Computed values

We ran ωB97M-V with measured sublimation enthalpies and rev-vdW-DF2's formation energy of the solid on the reaction Ti(CH3CH(CH3)O)4(g) + 5/2 [AlH(CH3)2]2(g) → TiAl(s) + 4 Al(CH3CH(CH3)O)(CH3)2(g) + 3/2 H2(g) + 2 CH4(g) (remark: this method missed its lab check) and found that its reaction enthalpy ΔH at T = 298 K is -0.55 eV.

When the reaction Rh(hfac)(CO)2(g) + 4 O3(g) + 1/2 H2(g) → Rh(s) + CF3CHO(g) + CF2O(g) + 2 CO2(g) + 2 CO(g) + 4 O2(g) + HF(g) (hfac: hexafluoroacetylacetonate) is calculated with ωB97M(2) with measured sublimation enthalpies (remark: the same calculation in ωB97M-V missed its lab check), the reaction enthalpy ΔH at T = 298 K is -15.28 eV.

When the reaction Mo(N(CH3)2)4(g) + 20/3 O3(g) → Mo(s) + 8 CO2(g) + 12 H2(g) + 4 NO(g) is calculated with CCSD(T) with measured sublimation enthalpies, the reaction enthalpy ΔH at T = 298 K is -40.28 eV.

When the reaction Ti(CH3)Cl3(g) + 7/4 Si2H6(g) → TiSi2(s) + 3/2 SiCl2(g) + 19/4 H2(g) + CH4(g) is calculated with ωB97M(2) with measured sublimation enthalpies and rev-vdW-DF2's formation energy of the solid (remark: the same calculation in ωB97M-V missed its lab check), the reaction enthalpy ΔH at T = 298 K is -0.07 eV.

When the reaction Ru(PhEt)(chd)(g) → Ru(s) + 5/6 cyclo[C(CHCH2)CHCHCHCHCH](g) + C6H6(g) + 4/3 CH4(g) (PhEt: ethylbenzene, chd: 1,3-cyclohexadiene) is calculated with ωB97M-V with measured sublimation enthalpies (remark: this method missed its lab check), the reaction enthalpy ΔH at T = 298 K is -1.39 eV.

We ran ωB97M-V with measured sublimation enthalpies and rev-vdW-DF2's formation energy of the solid on MoSi2(s) growth from the gas-phase reactants MoI4 + 3 SiH3N(CH3)2 with SiI4, 3 CH3NCH2 and 6 H2 as gaseous by-products (remark: this method missed its lab check) and found that its reaction enthalpy ΔH at T = 298 K is -0.29 eV.

When the reaction Ir(EtCp)(chd)(g) + 13 (CH3)2NNH2(g) → Ir(s) + 13 CH3NCH2(g) + 13 HCN(g) + 43/2 H2(g) (chd: 1,3-cyclohexadiene) is calculated with CCSD(T) with measured sublimation enthalpies, the reaction enthalpy ΔH at T = 298 K is 15.50 eV.

When the reaction 1/3 [CuCl]3(g) → Cu(s) + 1/2 Cl2(g) is calculated with ωB97M(2) with measured sublimation enthalpies (remark: the same calculation in ωB97M-V missed its lab check), the reaction enthalpy ΔH at T = 298 K is 1.11 eV.

We ran ωB97M-V with measured sublimation enthalpies and rev-vdW-DF2's formation energy of the solid on the reaction of gaseous Ta(CH3)3Cl2 with 9/4 SiH3CH3(g) to give solid TaSi2, 1/4 SiCl2(g), 21/4 CH4(g) and 3/2 HCl(g) (remark: this method missed its lab check) and found that its reaction enthalpy ΔH at T = 298 K is -3.27 eV.

When the reaction WOCl4(g) + 4 SiH3N(CH3)2(g) → WSi2(s) + 3 CH3NCH2(g) + 2 SiCl2(g) + HCN(g) + CO(g) + 10 H2(g) is calculated with ωB97M-V with measured sublimation enthalpies and rev-vdW-DF2's formation energy of the solid (remark: this method missed its lab check), the reaction enthalpy ΔH at T = 298 K is 6.32 eV.

When the reaction Ni(dmap)2(g) + 2 SiH3Cl(g) → NiSi2(s) + 2 CH3N(CH3)CH2C(CH3)O(g) + 3 H2(g) + 2 HCl(g) (dmap: 1-dimethylamino-2-propoxide) is calculated with ωB97M-V with measured sublimation enthalpies and rev-vdW-DF2's formation energy of the solid (remark: this method missed its lab check), the reaction enthalpy ΔH at T = 298 K is 0.84 eV.

We ran ωB97M-V with measured sublimation enthalpies and rev-vdW-DF2's formation energy of the solid on the reaction Pt(acac)2(g) + SiH3N(CH3)2(g) → PtSi(s) + 2 CH3C(O)CHCCH2(g) + CH3NCH2(g) + H2(g) + 2 H2O(g) (acac: acetylacetonate) (remark: this method missed its lab check) and found that its reaction enthalpy ΔH at T = 298 K is 1.46 eV.